NbOCl$_3$(110) surface (#113)
functional: r2SCAN+rVV10
ionization energy: 8.31 eV

AlAcF$_6$(11-20) surface (#148)
functional: r2SCAN+rVV10
ionization energy: 9.30 eV

RhOF(010) surface (#31)
functional: r2SCAN
ionization energy: 5.79 eV

LiBeP (P4/nmm), (001) surface
functional: r2SCAN
ionization energy: 3.22 eV

HfLi$_2$O$_3$(131) surface (#15)
functional: r2SCAN
ionization energy: 5.79 eV

Cs3LuAs2 (Ibam), (100) surface
functional: r2SCAN+rVV10
ionization energy: 1.65 eV

LiAsF$_6$(101) surface (#84)
functional: r2SCAN+rVV10
ionization energy: 10.95 eV

InBaRbTe$_3$(010) surface (#63)
functional: r2SCAN+rVV10
ionization energy: 3.75 eV